Simulation summary

Formula	Space group	Case	Functional	Remark	Result
Mn4AlSnC2	P-6m2	-	PBEsol+DMFT	not the ground state	largest lasting moment of a d shell in the paramagnet 1.809 μB; largest instantaneous moment of a d shell 2.556 μB
Co₂Pt₂Ni₃	C2/m	-	PBEsol+DMFT	-	largest lasting moment of a d shell in the paramagnet 1.179 μB; largest instantaneous moment of a d shell 1.750 μB; mass enhancement of the quasiparticles 2.390
Ag3MnP2O8	P-1	neutral O vacancy (site 4 of 4), 42-atom cell	PBEsol+DMFT	-	largest lasting moment of a d shell in the paramagnet 3.933 μB; largest instantaneous moment of a d shell 4.000 μB
(001) MnCoPt₂Ni₂ surface	P2/m	slab thickness = 6.3 Å	PBEsol+DMFT	-	largest lasting moment of a d shell in the paramagnet 3.887 μB; largest instantaneous moment of a d shell 3.993 μB
(112̄0) LaRuCo₂ surface	R3m	slab thickness = 4.1 Å	PBEsol+DMFT	-	largest lasting moment of a d shell in the paramagnet 1.526 μB; largest instantaneous moment of a d shell 1.850 μB; mass enhancement of the quasiparticles 4.010
CrCo₅	Pm	-	PBEsol+DMFT	-	largest lasting moment of a d shell in the paramagnet 0.528 μB; largest instantaneous moment of a d shell 2.150 μB; mass enhancement of the quasiparticles 1.806
(001) KMnF₃ surface	P2₁/m	slab thickness = 8.8 Å	PBEsol+DMFT	not the ground state	largest lasting moment of a d shell in the paramagnet 4.913 μB; largest instantaneous moment of a d shell 4.922 μB
hexagonal WO3	P6/mmm	Cu substituting for W, 16.7% Cu	PBEsol+DMFT	-	largest lasting moment of a d shell in the paramagnet 0.022 μB; largest instantaneous moment of a d shell 0.859 μB
(100) HfNb₂IrO₈ surface	Cmmm	slab thickness = 10.2 Å	PBEsol+DMFT	-	largest lasting moment of a d shell in the paramagnet 0.211 μB; largest instantaneous moment of a d shell 1.441 μB; mass enhancement of the quasiparticles 1.124
(001) MnAlSi surface	P4/nmm	slab thickness = 11.4 Å	PBEsol+DMFT	-	largest lasting moment of a d shell in the paramagnet 1.550 μB; largest instantaneous moment of a d shell 2.354 μB; mass enhancement of the quasiparticles 3.270
TaW₂CrN₄	P1	neutral tungsten vacancy (site 2 of 2), supercell of 32 atoms	PBEsol+DMFT	-	largest lasting moment of a d shell in the paramagnet 2.986 μB; largest instantaneous moment of a d shell 3.269 μB
HfFe₄Al	F4̄3m	zirconium-for-hafnium substitution, 1 in every 4 substituted	PBEsol+DMFT	-	largest lasting moment of a d shell in the paramagnet 1.101 μB; largest instantaneous moment of a d shell 2.053 μB
Ta₃Nb₂CrC₆	P3m1	neutral tantalum-on-niobium antisite (site 2 of 2), supercell of 48 atoms	PBEsol+DMFT	-	largest lasting moment of a d shell in the paramagnet 1.586 μB; largest instantaneous moment of a d shell 2.372 μB
RhPtCuAl	F4̄3m	-	PBEsol+DMFT	-	largest lasting moment of a d shell in the paramagnet 0.046 μB; largest instantaneous moment of a d shell 1.121 μB
Cr₅Al	Cmmm	germanium-for-aluminum substitution, 1 in every 4 substituted	PBEsol+DMFT	-	largest lasting moment of a d shell in the paramagnet 1.144 μB; largest instantaneous moment of a d shell 2.337 μB
LaCo₂BP	I4mm	-	PBEsol+DMFT	-	largest lasting moment of a d shell in the paramagnet 0.127 μB; largest instantaneous moment of a d shell 1.402 μB
Zr2VFe3	R-3m	Sc substituting for Zr, 1 in 8	PBEsol+DMFT	-	largest lasting moment of a d shell in the paramagnet 0.787 μB; largest instantaneous moment of a d shell 1.984 μB
Zr₃Ir₂RhGa₃	P6̄2m	-	PBEsol+DMFT	-	largest lasting moment of a d shell in the paramagnet 0.053 μB; largest instantaneous moment of a d shell 1.181 μB; mass enhancement of the quasiparticles 1.015
β-GaS	-	molybdenum-for-sulfur substitution, 1 in every 16 substituted	PBEsol+DMFT	-	largest lasting moment of a d shell in the paramagnet 3.615 μB; largest instantaneous moment of a d shell 3.785 μB
Cu₂V₂O₇	Fdd2	-	PBEsol+DMFT	not the ground state	largest lasting moment of a d shell in the paramagnet 0.888 μB; largest instantaneous moment of a d shell 0.967 μB
Cr₂Ir₂C	C2/m	-	PBEsol+DMFT	-	largest lasting moment of a d shell in the paramagnet 0.213 μB; largest instantaneous moment of a d shell 1.887 μB; mass enhancement of the quasiparticles 1.160
δ-Al3Ni2	P-3m1	-	PBEsol+DMFT	-	largest lasting moment of a d shell in the paramagnet 0.007 μB; largest instantaneous moment of a d shell 0.938 μB; mass enhancement of the quasiparticles 1.101
RhPtO2	R-3m	-	PBEsol+DMFT	-	largest lasting moment of a d shell in the paramagnet 0.000 μB; largest instantaneous moment of a d shell 1.029 μB; mass enhancement of the quasiparticles 1.002
CoSbO₄	C2/c	-	PBEsol+DMFT	-	largest lasting moment of a d shell in the paramagnet 2.090 μB; largest instantaneous moment of a d shell 2.248 μB
(100) DyCo₂Si₂ surface	I4/mmm	slab thickness = 3.8 Å	PBEsol+DMFT	-	largest lasting moment of a d shell in the paramagnet 0.276 μB; largest instantaneous moment of a d shell 1.404 μB; mass enhancement of the quasiparticles 1.347
TaCo4Al3	I4/mmm	-	PBEsol+DMFT	-	largest lasting moment of a d shell in the paramagnet 0.335 μB; largest instantaneous moment of a d shell 1.390 μB
MgNbZn₂	P4/mmm	-	PBEsol+DMFT	-	largest lasting moment of a d shell in the paramagnet 0.089 μB; largest instantaneous moment of a d shell 1.752 μB; mass enhancement of the quasiparticles 1.090
LiTaRuSi	F-43m	neutral Si-on-Ru antisite, 32-atom cell	PBEsol+DMFT	-	largest lasting moment of a d shell in the paramagnet 0.038 μB; largest instantaneous moment of a d shell 1.462 μB
rhombohedral Mn₅Al₈	-	tungsten-for-manganese substitution (next to 7 Al and 5 Mn), 1 in every 10 substituted	PBEsol+DMFT	-	largest lasting moment of a d shell in the paramagnet 2.260 μB; largest instantaneous moment of a d shell 2.837 μB
(110) Hf₃Fe₂Cu surface	P4/mmm	slab thickness = 4.4 Å	PBEsol+DMFT	-	largest lasting moment of a d shell in the paramagnet 0.287 μB; largest instantaneous moment of a d shell 1.755 μB; mass enhancement of the quasiparticles 1.223
(100) Rb₂CrCl₄ surface	I4/mmm	slab thickness = 5.0 Å	PBEsol+DMFT	-	largest lasting moment of a d shell in the paramagnet 3.955 μB; largest instantaneous moment of a d shell 4.001 μB
VFe2Pt3	P4/mmm	-	PBEsol+DMFT	-	largest lasting moment of a d shell in the paramagnet 2.612 μB; largest instantaneous moment of a d shell 2.828 μB